DFT results

According to RPBE, platinum cluster (n = 4) on a bare WC(0001) substrate with an tungsten-terminated surface (most stable cluster geometry obtained, surface reaction not included) (remark: the same calculation in r2SCAN+rVV10 missed its lab check; a larger cell may hold a lower, longer shape) has a binding energy per atom relative to isolated adatoms (positive = bound) of 0.02 eV, an E_detach (one atom to an isolated adatom) of 0.06 eV, an E/atom above the bulk metal of -0.88 eV, a cohesive energy per atom of the adsorbed cluster, including its bonding to the surface, vs. free atoms (positive = bound) of 5.71 eV and a dissociation energy into adsorbed 2-atom and 2-atom clusters of 0.20 eV. According to PBEsol, a 5-atom Cu cluster on Cu(100) (lowest form found, unreacted with the surface) (remark: the same calculation in r2SCAN+rVV10 missed its lab check; a larger cell may hold a lower, longer shape) has a binding energy per atom relative to isolated adatoms (positive = bound) of 0.35 eV, an E_detach (one atom to an isolated adatom) of 0.38 eV, an E/atom above the bulk metal of 0.37 eV, a cohesive energy per atom of the adsorbed cluster, including its bonding to the surface, vs. free atoms (positive = bound) of 3.71 eV and a dissociation energy into adsorbed 3-atom and 2-atom clusters of 0.55 eV. At the rev-vdW-DF2 level, 4-atom Mo cluster on α-cristobalite SiO2(101) with 4.9 F per 100 Å² (most stable cluster geometry obtained, surface reaction not included) (remark: the same calculation in r2SCAN+rVV10 missed its lab check; rests on an intact structure that is metastable against reacting with the surface; a cluster reacted with the surface in this method; the flat form isn't level) shows a binding energy per atom relative to isolated adatoms (positive = bound) of 3.15 eV, an E/atom above the bulk metal of 3.42 eV, a cohesive energy per atom of the adsorbed cluster, including its bonding to the surface, vs. free atoms (positive = bound) of 3.34 eV and a dissociation energy into adsorbed 2-atom and 2-atom clusters of 3.85 eV. According to PBEsol, tantalum cluster (n = 5) on a bare TiN(111) substrate with an titanium-terminated surface (most stable cluster geometry obtained, surface reaction not included) (remark: the same calculation in r2SCAN+rVV10 missed its lab check; includes a change of the slab's own moment; the slab's magnetism may be an artefact) has a binding energy per atom relative to isolated adatoms (positive = bound) of 1.25 eV, an E_detach (one atom to an isolated adatom) of 1.42 eV, an E/atom above the bulk metal of 1.06 eV, a cohesive energy per atom of the adsorbed cluster, including its bonding to the surface, vs. free atoms (positive = bound) of 7.87 eV and a dissociation energy into adsorbed 3-atom and 2-atom clusters of 1.36 eV. According to RPBE, a 5-atom Au cluster on Al(111) (lowest form found, unreacted with the surface) (remark: the same calculation in r2SCAN+rVV10 missed its lab check; a larger cell may hold a lower, longer shape) has a binding energy per atom relative to isolated adatoms (positive = bound) of 0.01 eV, an E_detach (one atom to an isolated adatom) of 0.01 eV, an E/atom above the bulk metal of -0.43 eV, a cohesive energy per atom of the adsorbed cluster, including its bonding to the surface, vs. free atoms (positive = bound) of 2.89 eV and a dissociation energy into adsorbed 3-atom and 2-atom clusters of -0.08 eV. At the HSE06+D3(BJ)//r2SCAN+rVV10 level, Fe2 cluster adsorbed on the clean (-111) surface of monoclinic HfO2 (most stable cluster geometry obtained, surface reaction not included) (remark: the same calculation in r2SCAN+rVV10 missed its lab check; rests on an intact structure that is metastable against reacting with the surface; the program warned about an electronic state) shows a binding energy per atom relative to isolated adatoms (positive = bound) of 0.19 eV and an E_detach (one atom to an isolated adatom) of 0.38 eV. At the PBEsol level, monolayer WSe2 with an adsorbed Ag_3 cluster (most stable cluster geometry obtained, surface reaction not included) (remark: the same calculation in r2SCAN+rVV10 missed its lab check) shows a binding energy per atom relative to isolated adatoms (positive = bound) of 0.77 eV, an E_detach (one atom to an isolated adatom) of 1.11 eV, an E/atom above the bulk metal of 1.62 eV and a cohesive energy per atom of the adsorbed cluster, including its bonding to the surface, vs. free atoms (positive = bound) of 1.47 eV. According to r2SCAN+rVV10, a 5-atom In nanocluster on the hydroxylated α-Al2O3(0001) surface carrying 15.3 bridging OH per nm² (most stable cluster geometry obtained, surface reaction not included) (remark: this method missed its lab check) has a binding energy per atom relative to isolated adatoms (positive = bound) of 0.76 eV, an E_detach (one atom to an isolated adatom) of 0.92 eV, a cohesive energy per atom of the adsorbed cluster, including its bonding to the surface, vs. free atoms (positive = bound) of 1.75 eV and a dissociation energy into adsorbed 3-atom and 2-atom clusters of 1.67 eV.